CsCN5O2 (#9) by HSE06 hybrid DFT -> mean distance from Cs to its 8 nearest neighbours 3.300 Å
(0001) Ti2Pt3Zn2 surface (#166), slab thickness = 13.2 Å by r2SCAN meta-GGA -> work function 4.49 eV
(001) Zr5Te4 surface (#87), slab thickness = 7.6 Å by r2SCAN meta-GGA -> density of states within about 0.2 eV of the Fermi level 0.901 states/eV per atom
Be12Pd (#139), Pd-site Ni (Ni_Pd), sublattice concentration 1/4 by HSE06 hybrid DFT -> density of states within about 0.4 eV of the Fermi level 0.126 states/eV per atom
Ba4RhO6 (I4/mmm) by r2SCAN meta-GGA -> lattice constant a 3.983 Å, lattice constant c 24.24 Å
LaRh2P2 (#129) by SevenNet-l3i5 (machine-learned potential) -> formation energy -1.16 eV/atom
YAu6Al (#12), neutral Au on the Y site (Au_Y), supercell of 32 atoms by DFT (PBEsol) -> density of states within about 0.4 eV of the Fermi level 0.328 states/eV per atom
HP-clinoenstatite MgSiO3, Si-site As (As_Si), sublattice concentration 1/8 by HSE06 hybrid DFT -> calculated widest gap near the Fermi level 2.372 eV, calculated gap between filled and empty levels 2.108 eV, net spin moment of the cell 1 μB, largest spin moment on one atom 0.259 μB [expt.: undoped MgSiO3 (enstatite, Pbca): band gap 8.8 eV (300 K, normal-incidence specular reflectance)]
X1-Lu2SiO5, Lu-site Nb (Nb_Lu) (site 2 of 2), sublattice concentration 1/8 by r2SCAN meta-GGA (remark: doubtful: two programs disagree under PBEsol) -> largest spin moment on one atom 1.166 μB
(110) Heusler MnPd2In surface, slab thickness = 6.7 Å by AM05 -> density of states within about 0.2 eV of the Fermi level 0.604 states/eV per atom, largest spin moment on one atom 4.191 μB
(001) Nb2Ru surface (#139), slab thickness = 4.8 Å by r2SCAN meta-GGA -> work function 3.59 eV
Zn5S3Se2 (Imm2), (100) surface, 3.9 Å film by r2SCAN meta-GGA -> mean distance to the nearest neighbour 2.276 Å, distance between the film's outermost nuclei 2.753 Å, shortest distance between two atoms 2.246 Å
(100) PtNi6Zn2 surface (#12), slab thickness = 15.1 Å by BEEF-vdW -> magnetic moment 0.27 μB/atom
(110) WRh surface (#123), slab thickness = 5.8 Å by MS-PBEl -> work function 4.56 eV
Ir5Rh3 (#65), Rh-site Ag (Ag_Rh) (next to 10 Ir and 2 Rh), sublattice concentration 1/12 by r2SCAN meta-GGA -> density of states within about 0.4 eV of the Fermi level 1.071 states/eV per atom
(110) Nb5Mo4Ru surface (#123), slab thickness = 9.0 Å by r2SCAN meta-GGA -> work function 4.49 eV
Y4AgIn (P4/mmm) by OFR2 -> density of states within about 0.2 eV of the Fermi level 1.316 states/eV per atom
Mg4Pd5Au (P4/mmm) by SG4 -> density of states within about 0.2 eV of the Fermi level 0.301 states/eV per atom
(110) Nb3Au surface (#123), slab thickness = 9.5 Å by HISS -> work function 4.38 eV
(100) CaRuBN surface (#129), slab thickness = 5.4 Å by r2SCAN meta-GGA -> density of states within about 0.2 eV of the Fermi level 0.503 states/eV per atom
ordered WS1.5Te0.5 (#10), two-dimensional crystal, number of layers: 3 by rev-vdW-DF2 -> electron effective mass 0.57 m_e
GaAlNP (P3m1), (11-20) surface, 3.5 Å film by PBEsol+D3(BJ) -> electron affinity 3.17 eV
Ga5AlAs3Sb3 (#8), As-site Se (Se_As) (site 3 of 3), sublattice concentration 1/9 by HSE06 hybrid DFT -> calculated widest gap near the Fermi level 0.825 eV, calculated gap between filled and empty levels 0.000 eV
HfTiMoNi (F-43m), (110) surface, 4.4 Å film by r2SCAN meta-GGA -> work function 4.04 eV
O1-NiO2 (P-3m1), Br substituting for O, 16.7% Br by HSE06+D3(BJ) (remark: doubtful) -> calculated widest gap near the Fermi level 0.712 eV
(11-20) MgHfAs2 surface (#160), slab thickness = 9.5 Å by DFT (PBEsol) -> surface energy 1.10 J/m2
(11-20) Au2SnSb surface (#166), slab thickness = 6.1 Å by HSE06 hybrid DFT -> density of states within about 0.2 eV of the Fermi level 0.433 states/eV per atom
(010) Nb3W3Mo2 surface (#71), slab thickness = 9.0 Å by DFT (PBEsol) -> density of states within about 0.2 eV of the Fermi level 0.738 states/eV per atom
(100) LaZnPO surface (#129), slab thickness = 6.0 Å by r2SCAN meta-GGA -> surface energy 1.06 J/m2
LiSr2CuO4 (#123), Li-site Mg (Mg_Li), sublattice concentration 1/4 by DFT (PBEsol) -> calculated gap between filled and empty levels 0.000 eV
HfZrTa4Al2C8 (P1) by N12 -> volume 10.8 Å³/atom
CsRbPdS2 (#44) by DFT (PBEsol) -> volume 26.9 Å³/atom